Relaxed structures from a DFT study of the etch step COF2(g) → COF (on 1 As) + F (on 1 Ga) (COF2 breaking its C-F bond) on bare GaAs(110)

They can include metastable forms, forms that only their symmetry keeps from distorting, and reference structures, such as a clean host or a free molecule. Many lattices were held, and may come from another functional. Learned potentials proposed many of the starting structures, and made any amorphous part.

A slab (30 As, 1 C, 2 F, 30 Ga and 1 O atoms), relaxed in r2SCAN+rVV10 with the first 24 atoms held:
64
Lattice="11.9803 0 0 0 11.2952 0 0 0 25" pbc="T T F"
As 1.997 1.584 6
As 5.99 1.583 6.001
As 9.984 1.584 6
As 1.997 7.231 6
As 5.99 7.231 6
As 9.984 7.231 6
Ga 0 0.397 6.671
Ga 3.993 0.396 6.671
Ga 7.987 0.396 6.671
Ga 0 6.044 6.671
Ga 3.993 6.044 6.671
Ga 7.987 6.044 6.671
Ga 1.996 2.787 8.159
Ga 5.99 2.787 8.159
Ga 9.984 2.787 8.159
As 0 4.211 8.239
As 3.993 4.21 8.239
As 7.987 4.21 8.239
Ga 1.997 8.434 8.158
Ga 5.99 8.434 8.159
Ga 9.984 8.434 8.158
As 0 9.858 8.238
As 3.993 9.858 8.238
As 7.987 9.858 8.238
Ga 0.009 0.008 10.243
Ga 3.99 0.024 10.227
Ga 8.003 0.05 10.198
As 5.991 1.466 10.25
As 10.001 1.459 10.25
Ga 3.964 5.625 10.248
Ga 8.006 5.624 10.246
As 5.978 7.022 10.181
As 1.975 7.062 10.241
As 9.991 7.063 10.231
As 2.002 1.464 10.253
Ga 11.966 5.601 10.267
Ga 6.014 8.518 12.09
As 8.001 9.886 12.118
As 3.985 9.881 12.208
As 11.979 9.865 12.236
As 4.016 4.247 12.293
As 7.998 4.199 12.265
As 11.949 4.17 12.29
Ga 2.002 8.451 12.285
Ga 9.975 8.452 12.27
Ga 9.946 2.681 12.428
Ga 2 2.792 12.37
Ga 5.994 2.762 12.386
Ga 3.959 0.385 13.84
Ga 0.037 6.048 13.804
Ga 8.196 6.039 13.803
Ga 11.898 0.374 13.864
Ga 3.921 6.098 13.863
Ga 7.788 11.286 14.084
As 6.106 7.238 14.205
As 9.828 1.396 14.546
As 1.944 1.551 14.5
As 5.951 1.552 14.498
As 1.98 7.321 14.512
As 10.076 7.318 14.495
O 7.421 9.669 15.245
C 6.429 8.932 15.524
F 5.181 9.561 15.493
F 6.499 8.354 16.755

A slab (30 As, 1 C, 2 F, 30 Ga and 1 O atoms), relaxed in r2SCAN+rVV10 with the first 24 atoms held:
64
Lattice="11.9803 0 0 0 11.2952 0 0 0 25" pbc="T T F"
As 1.997 1.584 6
As 5.99 1.583 6.001
As 9.984 1.584 6
As 1.997 7.231 6
As 5.99 7.231 6
As 9.984 7.231 6
Ga 0 0.397 6.671
Ga 3.993 0.396 6.671
Ga 7.987 0.396 6.671
Ga 0 6.044 6.671
Ga 3.993 6.044 6.671
Ga 7.987 6.044 6.671
Ga 1.996 2.787 8.159
Ga 5.99 2.787 8.159
Ga 9.984 2.787 8.159
As 0 4.211 8.239
As 3.993 4.21 8.239
As 7.987 4.21 8.239
Ga 1.997 8.434 8.158
Ga 5.99 8.434 8.159
Ga 9.984 8.434 8.158
As 0 9.858 8.238
As 3.993 9.858 8.238
As 7.987 9.858 8.238
Ga 3.984 0.01 10.232
Ga 7.993 0.016 10.232
As 1.991 1.442 10.237
As 5.986 1.448 10.245
As 9.996 1.438 10.238
Ga 3.971 5.64 10.239
Ga 8.006 5.644 10.23
As 5.989 7.047 10.201
As 1.986 7.08 10.244
As 9.994 7.08 10.241
Ga 0.006 11.286 10.25
Ga 0.002 5.626 10.251
Ga 5.969 8.565 12.115
As 0.01 4.192 12.25
As 3.985 4.186 12.235
As 7.979 4.168 12.204
As 3.98 9.935 12.229
As 8.002 9.891 12.23
Ga 9.993 2.75 12.342
Ga 2.032 8.466 12.297
Ga 9.988 8.457 12.296
As 0.011 9.871 12.27
Ga 1.997 2.72 12.367
Ga 5.973 2.716 12.392
Ga 8.219 5.949 13.77
Ga 0.01 6.036 13.802
Ga 3.752 5.953 13.842
Ga 0.017 0.417 13.871
Ga 7.935 0.362 13.893
As 5.994 7.004 14.084
Ga 3.998 0.122 14.204
As 2.018 1.571 14.513
As 5.967 1.572 14.528
As 9.962 1.563 14.5
As 1.941 7.313 14.534
As 10.028 7.284 14.511
F 4.03 10.097 15.442
C 6.241 8.327 15.549
O 6.998 9.241 15.535
F 5.528 8.008 16.632

A slab (30 As, 1 C, 2 F, 30 Ga and 1 O atoms), relaxed in r2SCAN+rVV10 with the first 24 atoms held:
64
Lattice="11.9803 0 0 0 11.2952 0 0 0 25" pbc="T T F"
As 1.997 1.584 6
As 5.99 1.583 6.001
As 9.984 1.584 6
As 1.997 7.231 6
As 5.99 7.231 6
As 9.984 7.231 6
Ga 0 0.397 6.671
Ga 3.993 0.396 6.671
Ga 7.987 0.396 6.671
Ga 0 6.044 6.671
Ga 3.993 6.044 6.671
Ga 7.987 6.044 6.671
Ga 1.996 2.787 8.159
Ga 5.99 2.787 8.159
Ga 9.984 2.787 8.159
As 0 4.211 8.239
As 3.993 4.21 8.239
As 7.987 4.21 8.239
Ga 1.997 8.434 8.158
Ga 5.99 8.434 8.159
Ga 9.984 8.434 8.158
As 0 9.858 8.238
As 3.993 9.858 8.238
As 7.987 9.858 8.238
As 1.993 1.434 10.236
As 5.987 1.435 10.237
As 9.981 1.436 10.236
Ga 0.002 5.648 10.236
Ga 3.992 5.649 10.236
Ga 7.983 5.647 10.235
As 1.996 7.086 10.237
As 5.988 7.085 10.238
As 9.983 7.08 10.234
Ga 3.991 11.293 10.236
Ga 7.985 11.293 10.237
Ga 11.975 11.293 10.239
As 3.993 4.209 12.228
As 7.979 4.204 12.226
As 11.973 4.214 12.23
As 3.991 9.859 12.236
As 7.98 9.871 12.224
As 11.971 9.863 12.242
Ga 1.994 2.792 12.307
Ga 5.986 2.776 12.323
Ga 9.979 2.785 12.313
Ga 1.988 8.442 12.309
Ga 5.993 8.439 12.314
Ga 9.967 8.445 12.297
Ga 0 0.415 13.803
Ga 3.999 0.399 13.806
Ga 0.001 6.044 13.801
Ga 3.977 6.038 13.799
Ga 7.955 6.031 13.794
Ga 7.994 0.322 13.907
As 9.962 7.215 14.45
As 2.002 1.594 14.472
As 5.993 1.583 14.475
As 9.987 1.604 14.469
As 1.988 7.241 14.478
As 5.972 7.228 14.475
O 7.96 10.101 15.676
C 8.759 9.657 16.436
F 9.989 10.065 16.576
F 8.504 8.729 17.311

A slab (30 As, 1 C, 2 F, 30 Ga and 1 O atoms), relaxed in r2SCAN+rVV10 with the first 24 atoms held:
64
Lattice="11.9803 0 0 0 11.2952 0 0 0 25" pbc="T T F"
As 1.997 1.584 6
As 5.99 1.583 6.001
As 9.984 1.584 6
As 1.997 7.231 6
As 5.99 7.231 6
As 9.984 7.231 6
Ga 0 0.397 6.671
Ga 3.993 0.396 6.671
Ga 7.987 0.396 6.671
Ga 0 6.044 6.671
Ga 3.993 6.044 6.671
Ga 7.987 6.044 6.671
Ga 1.996 2.787 8.159
Ga 5.99 2.787 8.159
Ga 9.984 2.787 8.159
As 0 4.211 8.239
As 3.993 4.21 8.239
As 7.987 4.21 8.239
Ga 1.997 8.434 8.158
Ga 5.99 8.434 8.159
Ga 9.984 8.434 8.158
As 0 9.858 8.238
As 3.993 9.858 8.238
As 7.987 9.858 8.238
Ga 3.993 0 10.237
Ga 7.986 -0.001 10.237
Ga 11.979 -0.001 10.238
As 1.995 1.436 10.237
As 5.989 1.435 10.238
As 9.983 1.436 10.236
Ga 0.003 5.649 10.235
Ga 3.992 5.648 10.235
Ga 7.984 5.648 10.234
As 1.997 7.086 10.237
As 5.988 7.084 10.238
As 9.984 7.08 10.234
As 3.996 4.211 12.229
As 7.984 4.204 12.225
As 11.976 4.216 12.23
As 3.994 9.861 12.237
As 7.985 9.871 12.228
As 11.974 9.864 12.241
Ga 1.997 2.795 12.31
Ga 5.988 2.776 12.323
Ga 9.983 2.785 12.314
Ga 1.993 8.443 12.31
Ga 5.995 8.441 12.312
Ga 9.97 8.441 12.297
Ga 0.006 0.418 13.802
Ga 4.003 0.403 13.808
Ga 0.007 6.048 13.799
Ga 3.984 6.042 13.798
Ga 7.966 6.032 13.793
Ga 8.001 0.323 13.911
As 2.006 1.597 14.475
As 5.999 1.584 14.475
As 9.992 1.605 14.47
As 1.994 7.242 14.479
As 5.981 7.229 14.473
As 9.969 7.22 14.455
O 7.945 10.122 15.716
C 8.743 9.692 16.484
F 9.986 10.069 16.584
F 8.479 8.808 17.401

A slab (30 As, 1 C, 2 F, 30 Ga and 1 O atoms), relaxed in r2SCAN+rVV10 with the first 24 atoms held:
64
Lattice="11.9803 0 0 0 11.2952 0 0 0 25" pbc="T T F"
As 1.997 1.584 6
As 5.99 1.583 6.001
As 9.984 1.584 6
As 1.997 7.231 6
As 5.99 7.231 6
As 9.984 7.231 6
Ga 0 0.397 6.671
Ga 3.993 0.396 6.671
Ga 7.987 0.396 6.671
Ga 0 6.044 6.671
Ga 3.993 6.044 6.671
Ga 7.987 6.044 6.671
Ga 1.996 2.787 8.159
Ga 5.99 2.787 8.159
Ga 9.984 2.787 8.159
As 0 4.211 8.239
As 3.993 4.21 8.239
As 7.987 4.21 8.239
Ga 1.997 8.434 8.158
Ga 5.99 8.434 8.159
Ga 9.984 8.434 8.158
As 0 9.858 8.238
As 3.993 9.858 8.238
As 7.987 9.858 8.238
Ga 3.994 0 10.238
Ga 7.99 0.001 10.235
As 1.997 1.435 10.238
As 5.991 1.436 10.236
As 9.985 1.438 10.238
Ga 3.988 5.65 10.233
Ga 7.988 5.649 10.234
Ga 11.978 5.648 10.237
As 1.994 7.086 10.237
As 5.988 7.081 10.234
As 9.983 7.086 10.238
Ga 11.979 11.293 10.239
As 3.994 4.216 12.227
As 7.989 4.207 12.225
As 11.976 4.211 12.231
As 3.994 9.867 12.244
As 7.986 9.874 12.223
As 11.977 9.863 12.242
Ga 1.995 2.793 12.31
Ga 5.988 2.788 12.312
Ga 9.981 2.778 12.323
Ga 1.997 8.443 12.311
Ga 5.998 8.447 12.298
Ga 9.974 8.442 12.313
Ga 3.982 0.419 13.807
Ga 11.966 0.409 13.81
Ga 0.003 6.044 13.8
Ga 3.977 6.042 13.801
Ga 8.01 6.034 13.795
Ga 7.967 0.326 13.904
As 5.999 7.212 14.445
As 1.984 1.6 14.478
As 5.977 1.608 14.465
As 9.969 1.59 14.479
As 1.995 7.243 14.479
As 9.991 7.235 14.479
O 7.989 10.099 15.682
C 7.179 9.653 16.428
F 5.943 10.053 16.541
F 7.423 8.735 17.316
